amorphous SiO2 with 4.1 OH per nm², etch step (*O)2SiF2 + HF(g) + H2O(g) → (*O)SiF3 + *OH + H2O(g) (HF breaking the Si-O back bond, with H2O as the proton's relay; once the site has reacted with 1 HF), at a site where one Si atom starts bonded to F at 1.57, F at 1.58, O at 1.59, O at 1.61 Å, 1.45 nm² cell
functional: transition-state theory on ωB97M-V//r²SCAN+rVV10 with a CCSD(T) cluster correction
remark: r2SCAN+rVV10 missed its lab check on barriers; one patch of a glass that a learned potential made; one site of one small amorphous model; the products lie above the transition state; the surface is metastable, as it has a lower form
log10 of the rate constant of crossing the barrier in s⁻¹ (from the adsorbed state, 25 °C): 0.0
log10 of the rate constant of crossing the barrier in s⁻¹ (from the adsorbed state, 250 °C): 4.7
log10 of the rate constant of crossing the barrier in s⁻¹ (from the adsorbed state, 600 °C): 7.1

unpassivated Rh(111) surface, reaction HfCl4 → HfCl3* + Cl* (dissociative adsorption), 0.99 nm² cell
functional: transition-state theory on rev-vdW-DF2//r²SCAN+rVV10
remark: r2SCAN+rVV10 missed its lab check on barriers; its electronic state is in doubt; r2SCAN+rVV10's magnetism here may be an artefact
log10 of the rate constant of crossing the barrier in s⁻¹ (from the adsorbed state, 100 °C): 10.6
log10 of the rate constant of crossing the barrier in s⁻¹ (from the adsorbed state, 200 °C): 11.0
log10 of the rate constant of crossing the barrier in s⁻¹ (from the adsorbed state, 300 °C): 11.3
log10 of the rate constant of crossing the barrier in s⁻¹ (from the adsorbed state, 400 °C): 11.5

otherwise clean Ge(001)-2×1, strained by +1.5% in its plane, reaction H* + H* → H2(g) (recombinative desorption) at the two atoms of one dimer (Ge-H and Ge-H), 2.64 nm² cell
functional: transition-state theory on r²SCAN+rVV10
remark: this method missed its lab check on barriers
log10 of the rate constant of crossing the barrier in s⁻¹ (300 °C): -2.6
log10 of the rate constant of crossing the barrier in s⁻¹ (400 °C): -0.1
log10 of the rate constant of crossing the barrier in s⁻¹ (500 °C): 1.7

Si(111) with a single hydrogen atom chemisorbed on each first-layer silicon atom, etch step (*Si)GeHCl2 → *SiH + GeCl2(g) (GeCl2 leaving), 1.15 nm² cell
functional: transition-state theory on HSE06-D3(BJ)//r²SCAN+rVV10 with a CCSD(T) cluster correction
remark: r2SCAN+rVV10 missed its lab check on barriers
log10 of the rate constant of crossing the barrier in s⁻¹ (25 °C): -15.8
log10 of the rate constant of crossing the barrier in s⁻¹ (250 °C): -3.6
log10 of the rate constant of crossing the barrier in s⁻¹ (600 °C): 3.0

4H-polytype SiC(0001̄) otherwise covered by H, reaction SiHCl(g) → SiHCl* (addition to dangling bonds; the Si atom bridges the two sites) at two neighbouring top atoms (bare C and bare C), 0.98 nm² cell
functional: transition-state theory on rev-vdW-DF2//r²SCAN+rVV10
remark: r2SCAN+rVV10 missed its lab check on barriers; a spin crossing wasn't calculated; the saddle may be that of another motion
log10 of the rate constant of crossing the barrier in s⁻¹ (from the adsorbed state, 1100 °C): 11.9
log10 of the rate constant of crossing the barrier in s⁻¹ (from the adsorbed state, 1350 °C): 12.0
log10 of the rate constant of crossing the barrier in s⁻¹ (from the adsorbed state, 1600 °C): 12.0

Ge(001)-(2×1):H, reaction H* + H* → H2(g) (recombinative desorption) at the two atoms of one dimer (Ge-H and Sn-H), 2.56 nm² cell
functional: transition-state theory on HSE06-D3(BJ)//r²SCAN+rVV10 with a ωB97M-V cluster correction
remark: r2SCAN+rVV10 missed its lab check on barriers; a higher saddle may lie on the way; the surface rearranged as it relaxed
log10 of the rate constant of crossing the barrier in s⁻¹ (300 °C): -4.2
log10 of the rate constant of crossing the barrier in s⁻¹ (400 °C): -1.6
log10 of the rate constant of crossing the barrier in s⁻¹ (500 °C): 0.4

otherwise H-covered Si(001)-2×1, reaction SiH2Cl2(g) → SiHCl2* + H* (dissociative adsorption; SiHCl2 goes to the Ge atom and H to the Si atom) at the two atoms of one dimer (bare Si and bare Ge), 2.36 nm² cell
functional: transition-state theory on r²SCAN+rVV10
remark: this method missed its lab check on barriers
log10 of the rate constant of crossing the barrier in s⁻¹ (from the adsorbed state, 800 °C): 11.3
log10 of the rate constant of crossing the barrier in s⁻¹ (from the adsorbed state, 1000 °C): 11.4

(010)-oriented β-Ga₂O₃ with a hydroxylated surface, 5.8 terminal and 5.8 bridge-bonded OH per nm², reaction O-H* + O-GaEt2* → (O)2GaEt* + C2H6 (later ligand exchange; following O-H* + GaEt3 → O-GaEt2* + C2H6; the grafted Ga is bonded to one O and one OH of the surface), 1.37 nm² cell
functional: transition-state theory on HSE06-D3(BJ)//r²SCAN+rVV10
remark: r2SCAN+rVV10 missed its lab check on barriers
log10 of the rate constant of crossing the barrier in s⁻¹ (100 °C): 4.9
log10 of the rate constant of crossing the barrier in s⁻¹ (200 °C): 6.7
log10 of the rate constant of crossing the barrier in s⁻¹ (300 °C): 7.8
log10 of the rate constant of crossing the barrier in s⁻¹ (400 °C): 8.6

fluorinated α-Al2O3(0001), with 10.2 F per nm², ligand transfer F* + Hacac → acac* + HF, which hands acac to a top Al atom (originally bonded to 2 O and 2 F), 1.37 nm² cell
functional: transition-state theory on HSE06-D3(BJ)//r²SCAN+rVV10
remark: r2SCAN+rVV10 missed its lab check on barriers; the starting site has a lower form
log10 of the rate constant of crossing the barrier in s⁻¹ (from the adsorbed state, 150 °C): 4.4
log10 of the rate constant of crossing the barrier in s⁻¹ (from the adsorbed state, 250 °C): 5.9
log10 of the rate constant of crossing the barrier in s⁻¹ (from the adsorbed state, 350 °C): 7.0

bare GaN (101̄0) slab subjected to +3.0% in-plane strain, reaction NH3(g) → NH2* + H* (dissociative adsorption; NH2 goes to the Ga atom and H to the N atom) at two bonded surface atoms (bare Ga and bare N), 1.40 nm² cell
functional: transition-state theory on rev-vdW-DF2//r²SCAN+rVV10
remark: r2SCAN+rVV10 missed its lab check on barriers
log10 of the rate constant of crossing the barrier in s⁻¹ (from the adsorbed state, 700 °C): 9.9
log10 of the rate constant of crossing the barrier in s⁻¹ (from the adsorbed state, 900 °C): 10.4
log10 of the rate constant of crossing the barrier in s⁻¹ (from the adsorbed state, 1100 °C): 10.9

clean (110)-oriented GaP surface, reaction Al(CH3)3(g) → Al(CH3)2* + CH3* (dissociative adsorption; Al(CH3)2 goes to the P atom and CH3 to the Ga atom) at two bonded surface atoms (bare Ga and bare P), 1.25 nm² cell
functional: transition-state theory on r²SCAN+rVV10
remark: this method missed its lab check on barriers
log10 of the rate constant of crossing the barrier in s⁻¹ (from the adsorbed state, 400 °C): 12.0
log10 of the rate constant of crossing the barrier in s⁻¹ (from the adsorbed state, 550 °C): 12.2
log10 of the rate constant of crossing the barrier in s⁻¹ (from the adsorbed state, 700 °C): 12.3

bare GaAs(001)-β2(2×4), reaction AsH3(g) → AsH2* + H* (dissociative adsorption) at the two atoms of one dimer (bare As and bare As), the dimer is a top one, 2.55 nm² cell
functional: transition-state theory on HSE06-D3(BJ)//r²SCAN+rVV10
remark: r2SCAN+rVV10 missed its lab check on barriers; a higher saddle may lie on the way; the adsorbed state is at another site
log10 of the rate constant of crossing the barrier in s⁻¹ (from the adsorbed state, 400 °C): -4.7
log10 of the rate constant of crossing the barrier in s⁻¹ (from the adsorbed state, 550 °C): -1.4
log10 of the rate constant of crossing the barrier in s⁻¹ (from the adsorbed state, 700 °C): 0.9

bare (1̄11) surface of monoclinic HfO₂, ligand transfer O* + MoF6 → O-MoF5* + F*, which hands F to a top Hf atom (originally bonded to 6 O), 1.31 nm² cell
functional: transition-state theory on ωB97M-V//r²SCAN+rVV10
remark: not checked against measurements; a higher saddle may lie on the way
log10 of the rate constant of crossing the barrier in s⁻¹ (from the adsorbed state, 150 °C): 10.8
log10 of the rate constant of crossing the barrier in s⁻¹ (from the adsorbed state, 250 °C): 11.2
log10 of the rate constant of crossing the barrier in s⁻¹ (from the adsorbed state, 350 °C): 11.4

adsorbate-free Si(001)-(2×1) strained biaxially by +1.5% in the surface plane, reaction P (second layer) + Si (top layer) → P (top layer) + Si (second layer) (direct exchange between the top two layers; the two bonded atoms swap places directly, with no adatom or vacancy to help), 2.44 nm² cell
functional: transition-state theory on r²SCAN+rVV10
remark: not checked against measurements; a bare dimer is flat rather than buckled in some state; a higher saddle may lie on the way; its electronic state is in doubt; on this stretched face a flat dimer may be lower
log10 of the rate constant of crossing the barrier in s⁻¹ (400 °C): 2.3
log10 of the rate constant of crossing the barrier in s⁻¹ (600 °C): 4.9
log10 of the rate constant of crossing the barrier in s⁻¹ (800 °C): 6.4
log10 of the rate constant of crossing the barrier in s⁻¹ (1000 °C): 7.5

bare MgO(100) surface, ligand transfer O* + SF4 → O-SF3* + F*, which hands F to a top Mg atom (originally bonded to 5 O), 1.41 nm² cell
functional: transition-state theory on RPBE//r²SCAN+rVV10
remark: not checked against measurements
log10 of the rate constant of crossing the barrier in s⁻¹ (from the adsorbed state, 150 °C): 6.6
log10 of the rate constant of crossing the barrier in s⁻¹ (from the adsorbed state, 250 °C): 7.9
log10 of the rate constant of crossing the barrier in s⁻¹ (from the adsorbed state, 350 °C): 8.7

β-Si3N4(0001) with 6.0 NH2 and 6.0 NH per nm², reaction Ru(chd)(CO)3 → Ru(chd)(CO)2* + CO (neutral ligand's displacement; chd = 1,3-cyclohexadiene), 1.50 nm² cell
functional: transition-state theory on HSE06-D3(BJ)//r²SCAN+rVV10
remark: not checked against measurements; a lower path may exist
log10 of the rate constant of crossing the barrier in s⁻¹ (from the adsorbed state, 100 °C): -7.9
log10 of the rate constant of crossing the barrier in s⁻¹ (from the adsorbed state, 200 °C): -3.4
log10 of the rate constant of crossing the barrier in s⁻¹ (from the adsorbed state, 300 °C): -0.5
log10 of the rate constant of crossing the barrier in s⁻¹ (from the adsorbed state, 400 °C): 1.6

F-covered Mo(110) (3.6 F atoms per nm² on the terrace), etch step *MoF + *F → MoF2(g) (the Mo is an adatom, and takes F from the terrace), 1.12 nm² cell
functional: transition-state theory on RPBE//r²SCAN+rVV10
remark: not checked against measurements; a higher saddle may lie on the way; the products lie above the transition state
log10 of the rate constant of crossing the barrier in s⁻¹ (25 °C): -2.0
log10 of the rate constant of crossing the barrier in s⁻¹ (250 °C): 4.1
log10 of the rate constant of crossing the barrier in s⁻¹ (600 °C): 7.4

(110) CuCl, ligand transfer Cl* + H(Me2amd) → Me2amd* + HCl (Me2amd = N,N'-dimethylacetamidinate), which hands Me2amd to a top Cu atom (originally bonded to 3 Cl), 1.60 nm² cell
functional: transition-state theory on ωB97M-V//r²SCAN+rVV10
remark: r2SCAN+rVV10 missed its lab check on barriers; a higher saddle may lie on the way; the products lie above the transition state; the whole slab distorted, so it may not be the real surface
log10 of the rate constant of crossing the barrier in s⁻¹ (from the adsorbed state, 150 °C): -7.6
log10 of the rate constant of crossing the barrier in s⁻¹ (from the adsorbed state, 250 °C): -3.9
log10 of the rate constant of crossing the barrier in s⁻¹ (from the adsorbed state, 350 °C): -1.3

monoclinic ZrO₂(1̄11) ALD starting surface with 4.5 bridging hydroxyls (OH) per nm², reaction O-Zr(NMe2)3* + H2O → O-Zr(NMe2)2(OH)* + HNMe2 (co-reactant's ligand exchange; following O-H* + Zr(NMe2)4 → O-Zr(NMe2)3* + HNMe2; the grafted Zr is bonded to two O of the surface), 1.33 nm² cell
functional: transition-state theory on rev-vdW-DF2//r²SCAN+rVV10
remark: r2SCAN+rVV10 missed its lab check on barriers; a higher saddle may lie on the way; the barrier may be largely the molecule's release from another site
log10 of the rate constant of crossing the barrier in s⁻¹ (from the adsorbed state, 400 °C): 4.4

O-covered Re(0001) (8.6 O atoms per nm² on the terrace), etch step *ReO2 + *O → ReO3(g) (the Re is an adatom, and takes O from the terrace), 1.05 nm² cell
functional: transition-state theory on RPBE//r²SCAN+rVV10
remark: not checked against measurements; a higher saddle may lie on the way; the products lie above the transition state
log10 of the rate constant of crossing the barrier in s⁻¹ (25 °C): -1.9
log10 of the rate constant of crossing the barrier in s⁻¹ (250 °C): 4.6
log10 of the rate constant of crossing the barrier in s⁻¹ (600 °C): 8.1

Cl-covered W(110) (5.3 Cl atoms per nm² on the terrace), etch step *WCl5 + *Cl → WCl6(g) (the W is an adatom, and takes Cl from the terrace), 1.13 nm² cell
functional: transition-state theory on rev-vdW-DF2//r²SCAN+rVV10
remark: not checked against measurements; a higher saddle may lie on the way; the products lie above the transition state
log10 of the rate constant of crossing the barrier in s⁻¹ (from the start of the path, 25 °C): -33.7
log10 of the rate constant of crossing the barrier in s⁻¹ (from the start of the path, 250 °C): -13.5
log10 of the rate constant of crossing the barrier in s⁻¹ (from the start of the path, 600 °C): -2.8

GaAs(110) surface without adsorbates, reaction P (adatom) + As (top layer) → P (top layer) + As (adatom) (an adatom's exchange into the top layer), 1.35 nm² cell
functional: transition-state theory on RPBE//r²SCAN+rVV10
remark: not checked against measurements; a lower path may exist
log10 of the rate constant of crossing the barrier in s⁻¹ (400 °C): 7.4
log10 of the rate constant of crossing the barrier in s⁻¹ (550 °C): 8.3
log10 of the rate constant of crossing the barrier in s⁻¹ (700 °C): 9.0

otherwise clean pseudomorphic Si₀.₇₅Ge₀.₂₅(001)-2×1 on Si (−1.0% in-plane strain), reaction H* + H* → H2(g) (recombinative desorption) at neighbouring atoms of two dimers in one row (Ge-H and Ge-H), 2.36 nm² cell
functional: transition-state theory on r²SCAN+rVV10
remark: this method missed its lab check on barriers; one random arrangement of the alloy
log10 of the rate constant of crossing the barrier in s⁻¹ (400 °C): 3.1
log10 of the rate constant of crossing the barrier in s⁻¹ (600 °C): 5.5
log10 of the rate constant of crossing the barrier in s⁻¹ (800 °C): 6.9
log10 of the rate constant of crossing the barrier in s⁻¹ (1000 °C): 8.0

bare r-TiO₂(110) (r = rutile), etch step *OH + *OH → *O + H2O(g) (H2O forming from OH and a neighbouring OH; once the site has reacted with 2 HBr), 1.15 nm² cell
functional: transition-state theory on HSE06-D3(BJ)//r²SCAN+rVV10
remark: not checked against measurements; sensitive to the slab's thickness; the initial surface may have a lower form; the products lie above the transition state
log10 of the rate constant of crossing the barrier in s⁻¹ (25 °C): -12.0
log10 of the rate constant of crossing the barrier in s⁻¹ (250 °C): -1.2
log10 of the rate constant of crossing the barrier in s⁻¹ (600 °C): 4.5